formula, symmetry, system, method, remark, result
Ag3Zn4Al2 intermetallic, C2/m, "neutral silver vacancy (VAg) (next to 2 Ag, 4 Al and 6 Zn), 36 atoms per supercell", HSE, -, electronic DOS in a window of about ±0.4 eV centered on the Fermi energy 0.276 states/eV per atom
W5Ta3Mo, Imm2, -, OFR2, -, electronic DOS in a window of about ±0.4 eV centered on the Fermi energy 0.493 states/eV per atom
HfPdZn2 intermetallic, F-43m, "neutral zinc vacancy (VZn) (next to 4 Hf and 4 Zn), 32 atoms per supercell", HSE, -, electronic DOS in a window of about ±0.4 eV centered on the Fermi energy 0.352 states/eV per atom
Ca3ScAu4 intermetallic, P4/mmm, -, TM, -, electronic DOS in a window of about ±0.4 eV centered on the Fermi energy 0.643 states/eV per atom
ZrSn2TeSSe4, Cm, -, rev-vdW-DF2, -, electronic DOS in a window of about ±0.4 eV centered on the Fermi energy 0.233 states/eV per atom; ΔE_mix vs. Cm ZrSn2S2Se4 and Cm ZrSn2Te2Se4 14.24 meV atom⁻¹
NbSn2S5Se, P1, -, r²SCAN, -, electronic DOS in a window of about ±0.4 eV centered on the Fermi energy 0.240 states/eV per atom
La2Ni4SbAs3, P-4m2, "Si substituting for Sb, 1 in 4", r2SCAN+SOC, -, electronic DOS in a window of about ±0.4 eV centered on the Fermi energy 0.530 states/eV per atom
Mg4Zr5, I4/mmm, -, r2SCAN+rVV10+SOC, -, electronic DOS in a window of about ±0.4 eV centered on the Fermi energy 0.974 states/eV per atom
HfTi2C2N, P3m1, "neutral nitrogen-on-carbon antisite defect (NC) (next to 6 Ti), 54 atoms per supercell", GGA-PBEsol, -, electronic DOS in a window of about ±0.4 eV centered on the Fermi energy 0.236 states/eV per atom
Sc2RhZn intermetallic, Fm-3m, "neutral zinc-on-scandium antisite defect (ZnSc), 32 atoms per supercell", r²SCAN, -, electronic DOS in a window of about ±0.4 eV centered on the Fermi energy 0.577 states/eV per atom
W2IrRh5 intermetallic, Amm2, -, r²SCAN, -, electronic DOS in a window of about ±0.4 eV centered on the Fermi energy 0.664 states/eV per atom; polycrystalline shear modulus in the Voigt-Reuss-Hill approximation 157.0 GPa; Young's modulus (Voigt–Reuss–Hill average) 405.4 GPa; VRH Poisson's ratio 0.291; polycrystalline longitudinal elastic wave velocity v_l 5.808 km s⁻¹; transverse sound velocity v_t of the polycrystalline aggregate 3.151 km s⁻¹
CrB-type NbB, -, -, HSE, -, electronic DOS in a window of about ±0.4 eV centered on the Fermi energy 0.196 states/eV per atom
Mg2WPd9, P4/mmm, -, TASK, -, electronic DOS in a window of about ±0.4 eV centered on the Fermi energy 0.584 states/eV per atom
Y3Mn3S8 (yttrium manganese sulfide), R-3m, "neutral yttrium vacancy (VY), 28 atoms per supercell", GGA-PBEsol, not the ground state, electronic DOS in a window of about ±0.4 eV centered on the Fermi energy 0.328 states/eV per atom; degree of spin polarisation around E_F 89.96 %; net μ_spin per cell 25 μ_B; largest local spin magnetic moment μ_spin 3.915 μ_B
Ca4Ni3Bi8 intermetallic, P-4m2, "neutral bismuth vacancy (VBi) (site 1 of 4), 30 atoms per supercell", HISS, "doubtful: the cells may differ in a second way, such as a distortion that only some of them made, so their differences needn't come from the stated change", electronic DOS in a window of about ±0.4 eV centered on the Fermi energy 0.410 states/eV per atom
Th7Te12 (thorium telluride), P-6, "neutral interstitial carbon atom (C_i), 38 atoms per supercell", r²SCAN, -, electronic DOS in a window of about ±0.4 eV centered on the Fermi energy 0.229 states/eV per atom